Relaxed structures from a DFT study of N on Si's site at the 90° Shockley partial in Si (Fd-3m)

They can include metastable forms and reference structures, such as a clean host or a free molecule. Learned potentials proposed many of the starting structures, and made any amorphous part.

The defect in the dipole's cell (NSi575, charge +1), relaxed in r2SCAN:
576
Lattice="18.8433 -18.9121 -0.0004 21.0148 18.9121 -0.0003 0 0 15.3992" pbc="T T T"
Si 16.459 -12.989 0.043
Si 23.086 -12.988 0.045
Si 18.674 -12.203 0.038
Si 25.259 -12.148 0.038
Si 11.93 -9.855 0.029
Si 7.476 -6.666 0.05
Si 9.704 -5.794 0.045
Si 28.454 2.528 0.014
Si 30.726 5.78 0.038
Si 32.954 6.658 0.043
Si 26.261 9.037 0.001
Si 28.496 9.846 0.031
Si 15.165 12.176 0.029
Si 21.756 12.204 0.035
Si 17.343 13.001 0.034
Si 23.973 12.987 0.045
Si 21.011 -16.153 0.097
Si 16.564 -15.349 0.081
Si 9.694 -3.377 0.066
Si 31.799 -2.858 0.064
Si 5.069 -2.755 0.105
Si 28.188 0.107 0.104
Si 35.367 2.761 0.089
Si 8.649 2.898 0.128
Si 30.75 3.362 0.064
Si 4.346 3.568 0.1
Si 23.873 15.349 0.087
Si 17.244 15.354 0.08
Si 19.423 16.16 0.089
Si 31.508 -0.56 0.219
Si 37.951 -0.394 0.179
Si 2.484 0.399 0.185
Si 35.694 0.405 0.224
Si 4.74 -0.398 0.256
Si 9.091 0.619 0.531
Si 11.36 0.63 1.423
N 28.467 -0.705 1.733
Si 15.742 -0.394 1.691
Si 24.643 0.385 1.717
Si 13.145 -3.475 1.823
Si 19.886 -3.545 1.832
Si 26.443 -3.544 1.834
Si 15.444 -2.741 1.82
Si 22.118 -2.743 1.826
Si 28.556 -2.523 1.809
Si 22.387 -0.393 1.765
Si 18.005 0.393 1.756
Si 18.286 2.743 1.817
Si 24.971 2.73 1.831
Si 11.777 2.913 1.782
Si 20.523 3.544 1.83
Si 27.273 3.47 1.843
Si 13.99 3.605 1.801
Si 14.05 5.946 1.842
Si 15.291 -9.842 1.926
Si 21.951 -9.837 1.919
Si 28.518 -9.788 1.867
Si 17.521 -9.058 1.916
Si 24.148 -9.022 1.911
Si 30.72 -6.754 1.861
Si 17.551 -6.693 1.876
Si 24.168 -6.673 1.875
Si 32.903 -5.959 1.949
Si 13.081 -5.857 1.878
Si 19.783 -5.905 1.87
Si 26.378 -5.891 1.858
Si 27.343 5.849 1.892
Si 20.632 5.905 1.869
Si 16.259 6.706 1.864
Si 22.867 6.69 1.879
Si 9.686 6.807 1.861
Si 16.28 9.051 1.903
Si 22.901 9.054 1.917
Si 11.895 9.836 1.864
Si 25.135 9.831 1.93
Si 18.478 9.852 1.914
Si 17.698 -16.143 2.015
Si 19.898 -15.351 2.014
Si 13.092 -13.021 1.973
Si 19.789 -12.993 1.969
Si 15.318 -12.213 1.962
Si 21.988 -12.195 1.963
Si 10.813 -9.033 1.955
Si 10.825 -6.627 1.958
Si 6.32 -5.896 1.98
Si 32.842 -3.624 2.008
Si 6.246 -3.522 2.018
Si 34.979 -2.754 2.005
Si 8.466 -2.653 2.028
Si 31.971 2.667 2.008
Si 5.441 2.766 2.035
Si 34.193 3.521 2.005
Si 7.57 3.663 2.04
Si 7.508 5.995 1.969
Si 29.6 6.614 1.952
Si 29.612 9.021 1.955
Si 18.441 12.208 1.954
Si 25.11 12.205 1.965
Si 20.642 12.997 1.964
Si 20.534 15.354 2.007
Si 22.734 16.144 2.019
Si 1.413 -0.406 2.104
Si 34.534 -0.419 2.121
Si 39.02 0.408 2.096
Si 5.807 0.418 2.205
Si 32.196 0.313 2.267
Si 8.088 -0.314 2.39
Si 27.941 0.112 3.282
Si 12.375 -0.305 3.419
Si 25.658 -0.424 3.638
Si 14.668 0.409 3.593
Si 29.614 -5.953 3.736
Si 29.602 -3.616 3.679
Si 25.373 -2.762 3.742
Si 12.023 -2.648 3.74
Si 19.074 -0.402 3.692
Si 21.327 0.404 3.701
Si 28.394 2.512 3.683
Si 14.997 2.755 3.719
Si 17.221 3.539 3.745
Si 10.775 3.763 3.733
Si 18.632 -9.847 3.846
Si 25.227 -9.816 3.839
Si 14.163 -9.056 3.847
Si 20.846 -9.056 3.839
Si 27.425 -9.035 3.793
Si 14.191 -6.673 3.808
Si 20.87 -6.699 3.8
Si 27.422 -6.712 3.778
Si 16.444 -5.905 3.797
Si 23.08 -5.899 3.795
Si 16.543 -3.54 3.753
Si 23.165 -3.549 3.761
Si 18.803 -2.754 3.754
Si 21.607 2.754 3.755
Si 23.87 3.535 3.758
Si 17.324 5.897 3.785
Si 23.973 5.899 3.8
Si 10.779 6.069 3.773
Si 19.54 6.695 3.797
Si 26.229 6.66 3.816
Si 12.995 6.756 3.77
Si 12.994 9.08 3.788
Si 19.572 9.055 3.835
Si 15.195 9.847 3.827
Si 21.789 9.842 3.847
Si 21.01 -16.155 3.947
Si 16.556 -15.356 3.932
Si 16.452 -12.995 3.892
Si 23.085 -12.991 3.894
Si 18.668 -12.208 3.886
Si 25.258 -12.152 3.886
Si 11.924 -9.863 3.878
Si 7.476 -6.666 3.899
Si 9.705 -5.794 3.895
Si 9.695 -3.377 3.916
Si 31.766 -2.865 3.948
Si 35.356 2.754 3.94
Si 30.711 3.344 3.891
Si 4.345 3.567 3.949
Si 30.708 5.768 3.887
Si 32.941 6.647 3.892
Si 26.259 9.042 3.853
Si 28.496 9.845 3.88
Si 15.159 12.183 3.869
Si 21.756 12.204 3.885
Si 17.337 13.006 3.88
Si 23.973 12.986 3.896
Si 23.872 15.348 3.936
Si 17.231 15.361 3.928
Si 19.415 16.159 3.934
Si 5.069 -2.755 3.955
Si 37.909 -0.399 4.002
Si 2.484 0.398 4.035
Si 35.628 0.391 4.042
Si 8.65 2.898 3.977
Si 4.741 -0.399 4.106
Si 31.283 -0.598 4.311
Si 9.094 0.619 4.38
Si 29.018 -0.635 5.219
Si 11.363 0.631 5.274
Si 15.742 -0.393 5.546
Si 22.392 -0.393 5.627
Si 18.005 0.394 5.614
Si 24.644 0.4 5.589
Si 11.778 2.914 5.633
Si 27.288 3.404 5.644
Si 28.518 -9.787 5.715
Si 17.552 -6.694 5.727
Si 24.157 -6.696 5.722
Si 30.712 -6.729 5.679
Si 13.08 -5.858 5.728
Si 19.783 -5.905 5.721
Si 26.361 -5.922 5.7
Si 26.421 -3.586 5.663
Si 13.145 -3.476 5.674
Si 19.886 -3.545 5.687
Si 28.64 -2.901 5.652
Si 15.443 -2.74 5.672
Si 22.118 -2.742 5.683
Si 18.286 2.743 5.669
Si 24.97 2.736 5.68
Si 20.523 3.544 5.684
Si 13.991 3.605 5.652
Si 27.348 5.807 5.713
Si 14.051 5.946 5.691
Si 20.633 5.904 5.72
Si 16.259 6.708 5.713
Si 22.868 6.689 5.73
Si 9.687 6.807 5.709
Si 16.278 9.054 5.749
Si 11.891 9.854 5.698
Si 13.089 -13.022 5.822
Si 19.784 -12.998 5.817
Si 15.315 -12.214 5.811
Si 21.983 -12.202 5.812
Si 15.29 -9.842 5.776
Si 21.943 -9.847 5.768
Si 17.521 -9.059 5.766
Si 10.811 -9.036 5.804
Si 24.139 -9.039 5.76
Si 10.824 -6.629 5.807
Si 32.907 -5.969 5.799
Si 6.321 -5.897 5.829
Si 7.509 5.996 5.817
Si 29.594 6.608 5.801
Si 29.608 9.017 5.804
Si 22.901 9.053 5.767
Si 25.135 9.832 5.782
Si 18.477 9.853 5.762
Si 18.437 12.209 5.8
Si 25.11 12.205 5.816
Si 20.639 12.997 5.813
Si 17.693 -16.148 5.862
Si 19.893 -15.355 5.863
Si 32.844 -3.64 5.861
Si 6.247 -3.523 5.866
Si 34.978 -2.756 5.863
Si 8.467 -2.654 5.877
Si 1.398 -0.409 5.942
Si 38.993 0.4 5.926
Si 31.95 2.656 5.855
Si 5.443 2.766 5.884
Si 34.175 3.519 5.851
Si 7.571 3.663 5.889
Si 20.53 15.356 5.854
Si 22.733 16.142 5.867
Si 34.595 -0.412 6.014
Si 5.813 0.418 6.051
Si 8.091 -0.315 6.238
Si 32.309 0.319 6.18
Si 12.375 -0.304 7.271
Si 28.043 0.308 7.277
Si 14.669 0.412 7.448
Si 19.082 -0.401 7.549
Si 25.753 -0.404 7.467
Si 27.42 -9.045 7.643
Si 27.42 -6.726 7.627
Si 29.638 -6.046 7.625
Si 16.447 -5.903 7.647
Si 23.094 -5.889 7.643
Si 29.646 -3.746 7.596
Si 16.545 -3.539 7.605
Si 23.197 -3.533 7.606
Si 18.805 -2.752 7.608
Si 25.42 -2.745 7.584
Si 12.022 -2.647 7.59
Si 21.338 0.404 7.563
Si 28.401 2.64 7.594
Si 14.996 2.759 7.573
Si 21.614 2.755 7.607
Si 17.222 3.539 7.597
Si 23.878 3.537 7.614
Si 10.774 3.763 7.582
Si 17.324 5.897 7.635
Si 10.778 6.069 7.623
Si 19.542 6.694 7.649
Si 12.992 6.763 7.615
Si 12.99 9.089 7.629
Si 16.455 -12.991 7.74
Si 23.083 -12.994 7.743
Si 18.671 -12.205 7.736
Si 25.256 -12.158 7.736
Si 11.928 -9.855 7.728
Si 18.635 -9.843 7.696
Si 25.224 -9.824 7.689
Si 14.166 -9.052 7.697
Si 20.85 -9.051 7.688
Si 7.475 -6.668 7.748
Si 14.194 -6.67 7.658
Si 20.88 -6.692 7.65
Si 9.704 -5.795 7.744
Si 30.719 5.787 7.74
Si 23.977 5.898 7.652
Si 26.239 6.635 7.654
Si 32.948 6.659 7.742
Si 26.264 9.025 7.696
Si 19.572 9.054 7.684
Si 15.195 9.841 7.677
Si 21.79 9.839 7.697
Si 28.496 9.843 7.728
Si 15.161 12.175 7.719
Si 21.756 12.201 7.733
Si 17.339 13.002 7.73
Si 23.975 12.981 7.747
Si 21.01 -16.156 7.793
Si 16.556 -15.352 7.778
Si 9.694 -3.378 7.766
Si 31.774 -2.885 7.806
Si 5.07 -2.757 7.802
Si 35.356 2.756 7.787
Si 8.649 2.898 7.827
Si 30.73 3.373 7.753
Si 4.345 3.564 7.797
Si 23.874 15.345 7.785
Si 17.238 15.356 7.779
Si 19.418 16.158 7.786
Si 4.741 -0.4 7.946
Si 37.939 -0.397 7.866
Si 2.485 0.397 7.869
Si 35.676 0.399 7.914
Si 31.324 -0.61 8.192
Si 9.091 0.619 8.23
Si 11.359 0.632 9.124
Si 29.074 -0.614 9.163
Si 15.747 -0.393 9.398
Si 24.71 0.395 9.433
Si 26.368 -5.922 9.549
Si 26.431 -3.584 9.517
Si 13.145 -3.474 9.524
Si 19.9 -3.541 9.534
Si 28.645 -2.893 9.494
Si 15.444 -2.739 9.522
Si 22.138 -2.737 9.529
Si 22.437 -0.39 9.476
Si 18.014 0.395 9.469
Si 18.291 2.745 9.52
Si 24.985 2.741 9.534
Si 11.775 2.916 9.483
Si 20.531 3.543 9.538
Si 27.287 3.46 9.541
Si 13.986 3.616 9.502
Si 14.043 5.961 9.544
Si 15.294 -9.839 9.625
Si 21.946 -9.844 9.618
Si 28.517 -9.792 9.567
Si 17.525 -9.055 9.616
Si 24.142 -9.037 9.609
Si 30.733 -6.778 9.564
Si 17.557 -6.691 9.576
Si 24.163 -6.693 9.572
Si 13.082 -5.856 9.578
Si 19.79 -5.901 9.57
Si 27.348 5.839 9.588
Si 20.637 5.903 9.571
Si 16.257 6.707 9.562
Si 22.874 6.685 9.585
Si 9.685 6.804 9.561
Si 16.277 9.05 9.599
Si 22.904 9.049 9.619
Si 11.9 9.82 9.566
Si 25.143 9.811 9.634
Si 18.477 9.85 9.611
Si 18.44 12.205 9.649
Si 17.701 -16.143 9.708
Si 19.899 -15.351 9.71
Si 13.093 -13.017 9.672
Si 19.788 -12.994 9.666
Si 15.32 -12.21 9.66
Si 21.986 -12.199 9.661
Si 10.814 -9.03 9.654
Si 10.826 -6.625 9.658
Si 32.916 -5.98 9.653
Si 6.32 -5.899 9.679
Si 32.861 -3.649 9.713
Si 6.244 -3.524 9.716
Si 34.991 -2.759 9.716
Si 8.464 -2.654 9.726
Si 31.964 2.654 9.71
Si 5.44 2.765 9.734
Si 34.185 3.523 9.702
Si 7.569 3.66 9.739
Si 7.507 5.992 9.668
Si 29.601 6.621 9.655
Si 29.611 9.024 9.655
Si 25.113 12.191 9.667
Si 20.642 12.994 9.661
Si 20.538 15.351 9.701
Si 22.738 16.142 9.714
Si 1.428 -0.407 9.789
Si 39.044 0.41 9.768
Si 34.624 -0.411 9.87
Si 5.803 0.416 9.901
Si 8.085 -0.315 10.087
Si 32.338 0.314 10.051
Si 12.371 -0.304 11.118
Si 25.802 -0.402 11.339
Si 28.111 0.298 11.264
Si 14.663 0.413 11.291
Si 29.651 -3.73 11.443
Si 25.432 -2.739 11.439
Si 12.021 -2.647 11.439
Si 19.103 -0.401 11.398
Si 21.372 0.399 11.415
Si 14.994 2.759 11.417
Si 17.219 3.542 11.444
Si 10.773 3.764 11.434
Si 18.64 -9.839 11.546
Si 25.225 -9.822 11.539
Si 14.17 -9.048 11.546
Si 20.855 -9.047 11.538
Si 27.421 -9.041 11.495
Si 14.197 -6.667 11.507
Si 20.885 -6.687 11.5
Si 27.423 -6.721 11.48
Si 29.64 -6.033 11.479
Si 16.45 -5.901 11.496
Si 23.099 -5.885 11.492
Si 16.55 -3.536 11.452
Si 23.207 -3.528 11.457
Si 18.812 -2.751 11.453
Si 28.419 2.64 11.467
Si 21.625 2.752 11.461
Si 23.892 3.527 11.472
Si 17.323 5.899 11.484
Si 23.983 5.89 11.508
Si 10.777 6.071 11.476
Si 26.247 6.622 11.538
Si 19.541 6.695 11.496
Si 12.99 6.767 11.481
Si 12.987 9.095 11.51
Si 19.572 9.055 11.533
Si 15.197 9.835 11.53
Si 21.79 9.841 11.546
Si 21.009 -16.155 11.645
Si 16.569 -15.344 11.628
Si 16.463 -12.984 11.59
Si 23.084 -12.993 11.593
Si 18.677 -12.2 11.585
Si 25.257 -12.156 11.587
Si 11.931 -9.85 11.578
Si 7.475 -6.668 11.599
Si 9.704 -5.795 11.595
Si 9.693 -3.377 11.616
Si 31.788 -2.886 11.65
Si 35.374 2.765 11.633
Si 30.743 3.385 11.602
Si 4.344 3.565 11.648
Si 30.726 5.795 11.59
Si 32.955 6.666 11.593
Si 26.267 9.016 11.564
Si 28.496 9.843 11.582
Si 15.168 12.166 11.571
Si 21.756 12.203 11.583
Si 17.345 12.996 11.581
Si 23.974 12.983 11.593
Si 17.251 15.347 11.625
Si 23.873 15.347 11.634
Si 19.431 16.155 11.633
Si 5.069 -2.756 11.654
Si 37.995 -0.395 11.696
Si 2.483 0.398 11.731
Si 35.765 0.416 11.722
Si 8.648 2.899 11.678
Si 4.74 -0.399 11.804
Si 31.353 -0.614 12.057
Si 9.088 0.619 12.08
Si 11.358 0.63 12.973
Si 29.139 -0.609 13.204
Si 15.741 -0.392 13.238
Si 28.651 -2.883 13.348
Si 22.462 -0.395 13.339
Si 18.005 0.395 13.304
Si 24.753 0.379 13.307
Si 11.775 2.913 13.332
Si 28.518 -9.782 13.421
Si 17.559 -6.688 13.426
Si 24.164 -6.69 13.422
Si 13.081 -5.857 13.427
Si 19.792 -5.899 13.42
Si 26.369 -5.913 13.401
Si 26.434 -3.576 13.378
Si 13.144 -3.475 13.372
Si 19.899 -3.539 13.382
Si 15.443 -2.739 13.368
Si 22.136 -2.738 13.377
Si 18.287 2.744 13.366
Si 24.998 2.723 13.397
Si 27.319 3.371 13.448
Si 20.525 3.545 13.381
Si 13.988 3.605 13.351
Si 14.049 5.946 13.393
Si 20.634 5.905 13.418
Si 16.258 6.707 13.414
Si 22.869 6.688 13.43
Si 9.687 6.811 13.413
Si 11.887 9.869 13.437
Si 13.106 -13.004 13.521
Si 19.788 -12.994 13.518
Si 15.33 -12.201 13.51
Si 21.986 -12.198 13.512
Si 15.298 -9.832 13.475
Si 21.947 -9.843 13.469
Si 17.529 -9.051 13.466
Si 10.813 -9.034 13.505
Si 24.143 -9.034 13.459
Si 30.708 -6.709 13.452
Si 10.825 -6.628 13.508
Si 32.92 -5.985 13.501
Si 6.32 -5.896 13.529
Si 32.87 -3.664 13.549
Si 31.99 2.683 13.549
Si 34.204 3.543 13.55
Si 27.364 5.785 13.471
Si 7.509 5.998 13.52
Si 29.602 6.611 13.509
Si 29.61 9.019 13.507
Si 16.279 9.052 13.453
Si 22.902 9.053 13.467
Si 25.136 9.829 13.48
Si 18.479 9.851 13.463
Si 18.442 12.206 13.503
Si 25.11 12.204 13.514
Si 20.642 12.997 13.514
Si 17.7 -16.143 13.562
Si 19.898 -15.351 13.562
Si 6.245 -3.522 13.567
Si 35.003 -2.765 13.555
Si 8.465 -2.653 13.577
Si 39.022 0.407 13.641
Si 5.441 2.767 13.585
Si 7.57 3.664 13.59
Si 20.537 15.355 13.557
Si 22.737 16.144 13.567
Si 1.415 -0.406 13.652
Si 34.752 -0.406 13.66
Si 5.806 0.418 13.754
Si 32.537 0.374 13.766
Si 8.086 -0.315 13.939
Si 12.373 -0.305 14.967
Si 14.667 0.409 15.14
Si 19.078 -0.401 15.234
Si 25.818 -0.439 15.233
Si 21.334 0.403 15.24
Si 27.427 -9.024 15.347
Si 27.424 -6.698 15.336
Si 16.447 -5.903 15.344
Si 23.092 -5.891 15.342
Si 16.545 -3.538 15.299
Si 23.186 -3.54 15.307
Si 18.805 -2.753 15.3
Si 25.405 -2.759 15.3
Si 12.022 -2.648 15.289
Si 14.996 2.755 15.268
Si 21.611 2.753 15.303
Si 17.22 3.539 15.293
Si 23.876 3.533 15.311
Si 10.774 3.763 15.283
Si 17.324 5.897 15.334
Si 10.778 6.069 15.324
Si 19.54 6.695 15.346
Si 12.994 6.757 15.321
Si 12.993 9.081 15.343
Si 18.637 -9.842 15.397
Si 25.23 -9.81 15.391
Si 14.167 -9.051 15.396
Si 20.851 -9.051 15.388
Si 14.194 -6.67 15.356
Si 20.879 -6.693 15.35
Si 29.612 -5.919 15.379
Si 29.603 -3.57 15.368
Si 23.976 5.896 15.352
Si 26.233 6.651 15.367
Si 19.572 9.055 15.385
Si 15.196 9.842 15.383
Si 21.789 9.842 15.396
